formula  space group  case  theory  remark  result  experimental value
Hg₃Se₂S  Cc  -  HSE06  -  density 7.76 g/cm³; energy above competing phases 3 meV/atom  -
Tb(CN₂)F  Cmcm  -  HSE06  4f levels left out  calculated least direct gap 4.06 eV  -
Co₄MnS₈  F4̄3m  -  r2SCAN  -  shear modulus 38 GPa; Young's modulus 98 GPa  -
Sr₃V₅O₁₂  Ia3̄d  -  r2SCAN+U  -  formation energy -2.81 eV/atom  -
LiNdTi₂O₆  Pmc2₁  -  HSE06  -  lattice thermal conductivity along a at 300 K by the Boltzmann equation in HSE06 4.14 W/(m K); lattice thermal conductivity along b at 300 K by the Boltzmann equation in HSE06 3.84 W/(m K); lattice thermal conductivity along c at 300 K by the Boltzmann equation in HSE06 3.80 W/(m K); free path beyond which half of the heat is carried at 300 K by the Boltzmann equation in HSE06 31.7 nm; mean lattice thermal conductivity with one isotope of each element at 300 K by the Boltzmann equation in HSE06 3.95 W/(m K); share of the heat-carrying phonons' scattering that is by four-phonon collisions at 300 K by the Boltzmann equation in HSE06 4.8 %  -
wurtzite ZnTe  P63mc  -  r2SCAN+rVV10  -  shear modulus 25 GPa; Young's modulus 64 GPa  ZnTe (F-43m): shear modulus 23.5 GPa, Young's modulus 61 GPa (literature aggregate value)
Th₂C  Fd3̄m  -  r2SCAN  -  volume 25.1 Å³/atom  -
MgCu2Si  Fm-3m  -  r2SCAN  -  density 5.66 g/cm³; energy above competing phases 181 meV/atom; cohesive energy 3.56 eV/atom; states at Fermi level 0.18 per eV per atom  -
Ca₂Ag₅  Ibam  -  linear response in r2SCAN  -  electron-phonon coupling λ 0.26  -
La₃RhPd  P2₁/c  -  r2SCAN  -  magnetic moment 0.00 μB/atom  -
CaRh₂O₄  Pnma  -  G0W0 with the Bethe-Salpeter equation (from r2SCAN)  -  calculated optical gap by G0W0 and the Bethe-Salpeter equation 1.96 eV; energy of the lowest direct exciton by G0W0 and the Bethe-Salpeter equation 1.98 eV; calculated binding energy of the exciton that the optical gap counts 0.28 eV  -
ScIn₂S₄  R3̄m  -  r2SCAN+rVV10  -  formation energy -1.14 eV/atom  -
olivine-type Ca₂GeO₄  -  temperature: 300  PBEsol  -  lattice thermal conductivity in its best direction at 300 K by the Boltzmann equation in PBEsol 7.12 W/(m K); mean lattice thermal conductivity with one isotope of each element at 300 K by the Boltzmann equation in PBEsol 6.34 W/(m K); share of the heat-carrying phonons' scattering that is by four-phonon collisions at 300 K by the Boltzmann equation in PBEsol 3.8 %; free path beyond which half of the heat is carried at 300 K by the Boltzmann equation in PBEsol 43.5 nm; lattice thermal conductivity along a at 300 K by the Boltzmann equation in PBEsol 4.57 W/(m K); lattice thermal conductivity along b at 300 K by the Boltzmann equation in PBEsol 7.01 W/(m K)  Ca2GeO4 (cunyite, Pnma): thermal conductivity 0.03 W/(cm K) (298 K, Cr4+-doped laser crystal)
CdGeO₃  C2/c  -  r2SCAN  -  electronic permittivity by r2SCAN 3.72  -
CdZn₃O₄  P4̄3m  -  r2SCAN  -  formation energy -1.49 eV/atom  -
Ga₄SnSb₂Se  I4̄2m  -  G₀W₀@r2SCAN, with spin-orbit coupling where it matters, at 300 K  -  density-of-states mass of the electrons by G0W0 0.05 mₑ  -